Simulation summary

crystal	symmetry	system	method	remark	result
Bi<sub>2</sub>S<sub>3</sub>Sb<sub>2</sub>Te<sub>3</sub>	Pm	freestanding sheet, 2L	r²SCAN+D3(BJ)	-	CBM depth below vacuum 4.6 eV
CO<sub>2</sub>Ti<sub>6</sub>	Pnnm	(001) surface, 8.9 Å slab	DFT-r2SCAN	-	mean nearest-neighbour distance 2.029 Å; geometric slab thickness excluding atomic radii 7.340 Å; minimum distance between any two atoms 1.949 Å
TlCdCrCl6	P312	(11-20) surface, 9.7 Å film	DFT-r2SCAN	-	maximum local spin moment 2.824 Bohr magnetons
CS<sub>3</sub>Sc<sub>4</sub>	I4/mmm	-	DFT (LDA)	-	enthalpy of formation -1.8 eV per atom
InMgRhZr	F-43m	(110) surface, 9.3 Å slab	LDA+SOC	-	calculated electronic band gap 0.0 eV
AsCuNa<sub>2</sub>	Cmcm	-	DFT-HSE06	-	calculated widest band gap in the vicinity of the Fermi level 1.300 eV; calculated HOMO-LUMO gap 1.300 eV
Cd<sub>3</sub>Mg<sub>3</sub>O<sub>8</sub>Zn<sub>2</sub>	C2/m	gallium-on-zinc substitution, 1 in every 4 substituted	DFT-r2SCAN	-	a-axis length 20.50 Å; lattice parameter b 3.097 Å; lattice constant c 5.547 Å; mean dopant–neighbour distance over the 6 closest atoms 2.071 Å; volume change per atom 1.137 %
AgPd<sub>2</sub>W	P4/mmm	-	DFT-HSE06	-	density of electronic states g(E) within roughly 0.4 eV on either side of the Fermi level 0.415 states/eV per atom
AlAu<sub>4</sub>Pd	Amm2	(010) surface, 6.0 Å slab	SevenNet-0 (machine-learned potential)	-	specific surface energy 1.0 J m-2
CHf<sub>2</sub>N	R3m	neutral vacant hafnium site (next to 1 C and 3 N), 28 atoms/cell	DFT (LDA)	-	density of electronic states g(E) within roughly 0.4 eV on either side of the Fermi level 0.243 states/eV per atom
Al5P4As	Cm	neutral Al vacancy (site 1 of 5), 50-atom cell	DFT-HSE06	doubtful: the run may have ended in a false, metastable or unconverged electronic or spin state	calculated widest band gap in the vicinity of the Fermi level 0.985 eV; calculated HOMO-LUMO gap 0.385 eV; total magnetic moment per cell 1 Bohr magnetons; maximum local spin moment 0.319 Bohr magnetons
Ag<sub>3</sub>InLa<sub>3</sub>	P-1	(001) surface, 14.6 Å slab	DFT-HSE06	-	calculated electronic band gap 0.0 eV
AlInPd<sub>2</sub>	P4/mmm	(110) surface, 8.6 Å slab	DFT-HSE06	-	electron work function 4.6 eV
Cl<sub>4</sub>F<sub>2</sub>Rb<sub>2</sub>V	C2/m	-	DFT-HSE06	-	calculated electronic band gap 3.1 eV
MnSb<sub>2</sub>Sr	P4/nmm	(100) surface, 4.4 Å slab	DFT-PBEsol	not the ground state	total magnetic moment per atom 0.9 Bohr magnetons per atom
tetragonal PbTiO3	P4mm	Cd substituting for Ti, 1 in 8	PET-OMat-S (machine-learned potential)	-	ΔE<sub>sub</sub> 8.1 eV
MgRh<sub>2</sub>Zn<sub>3</sub>	P2<sub>1</sub>/m	(010) surface, 4.0 Å slab	DFT-PBEsol	-	electron work function 3.7 eV
Ba2CdB2O6	-	(100) film, about 8 Å thick, with Pb for the outermost Ba	HSE12s	-	CBM depth below vacuum 2.5 eV
HfNb<sub>2</sub>Ni<sub>4</sub>Si<sub>8</sub>Ta	I4mm	-	MACE-MPA-0 (machine-learned potential)	-	enthalpy of formation -0.6 eV per atom
Cl<sub>2</sub>Se<sub>2</sub>Zr	C2/m	freestanding sheet, 1 monolayer	r²SCAN+D3(BJ)	-	enthalpy of formation -1.5 eV per atom
Al<sub>2</sub>RhRu	Fm-3m	(110) surface, 8.4 Å slab	HSEsol	doubtful: it includes the strain energy of another functional's geometry	specific surface energy 2.7 J m-2
Cu<sub>2</sub>LaO<sub>4</sub>Sb<sub>2</sub>Se<sub>2</sub>	Fmmm	nickel-on-copper substitution, 1 in every 6 substituted	rVV10	doubtful: it relaxed to a cell whose proportions differ from the given one's by over 8%	density of electronic states g(E) within roughly 0.4 eV on either side of the Fermi level 0.363 states/eV per atom; degree of spin polarisation around E<sub>F</sub> -6.06 %; total magnetic moment per cell 0.829 Bohr magnetons; maximum local spin moment 0.529 Bohr magnetons
SrHN	Cmcm	(001) surface, 13.6 Å film	HISS	doubtful: it includes the strain energy of another functional's geometry	specific surface energy 0.3 J m-2
NbO<sub>5</sub>V	Pnma	-	B3LYP	-	calculated widest band gap in the vicinity of the Fermi level 3.609 eV; calculated HOMO-LUMO gap 3.609 eV
Bi<sub>4</sub>GeSTe<sub>6</sub>	P-3m1	selenium-on-tellurium substitution (site 3 of 3), 1 in every 18 substituted	SCAN	-	calculated widest band gap in the vicinity of the Fermi level 0.492 eV; calculated HOMO-LUMO gap 0.492 eV
AuO	P21/c	(110) surface, 14.0 Å film	DFT-PBEsol	-	electron work function 6.3 eV
magnesium selenate	I-4	arsenic-on-oxygen substitution, 1 in every 16 substituted	PBEsol+SOC	-	total magnetic moment per cell 0.998 Bohr magnetons; maximum local spin moment 0.394 Bohr magnetons; max. abs. orbital moment on a single atom 0.016 Bohr magnetons
Li<sub>2</sub>Na<sub>2</sub>PbSb<sub>2</sub>	-	(10-11) thin film, thickness ≈ 8 Å, indices referred to the ordered cell, In substituted for the outermost Li	HSEsol	-	calculated electronic band gap 0.8 eV
Ce2SeF4	R-3m	-	PBEsol+SOC	doubtful: the moment doesn't fit the electron count, so bands are partly filled on this k-mesh	maximum local spin moment 0.900 Bohr magnetons; max. abs. orbital moment on a single atom 1.095 Bohr magnetons
CdTe<sub>2</sub>Zn	Pmc2<sub>1</sub>	(110) surface, 7.7 Å slab	DFT-r2SCAN	-	ionisation energy 5.5 eV
inverse Heusler FeGaMn<sub>2</sub>	F-43m	(110) surface, 8.0 Å slab	DFT-PBEsol	doubtful: the cells may be in different spin or electronic states, so their differences needn't come from the stated change	total magnetic moment per atom 0.6 Bohr magnetons per atom
AlN<sub>2</sub>Ti<sub>3</sub> MAX phase	-	molybdenum-on-titanium substitution (6-fold site), 1 in every 24 substituted	PBEsol+DMFT	-	maximum dynamically screened moment of a d shell in the paramagnetic state 0.133 Bohr magnetons; maximum equal-time d-shell moment 1.617 Bohr magnetons